r²SCAN+SOC gives a neutral Ta-on-W antisite (Ta_{W}) (site 2 of 3) in Ta3W2Mo intermetallic [Cmmm, No. 65] (36 atoms per supercell) a density of states within about 0.4 eV of the Fermi level of 0.765 states/eV per atom.
DFT-PBEsol gives a neutral missing Pt atom (v_{Pt}) (11-fold site) in Pt2Zn3Sn2 intermetallic [P63/mmc, No. 194] (42 atoms per supercell) a density of states within about 0.4 eV of the Fermi level of 0.282 states/eV per atom.
DFT-HSE06 gives Y6BiO12 [R-3] a density of states within about 0.4 eV of the Fermi level of 0.469 states/eV per atom.
DFT (LDA) gives LaNiO3 [R-3c] a density of states within about 0.4 eV of the Fermi level of 0.490 states/eV per atom.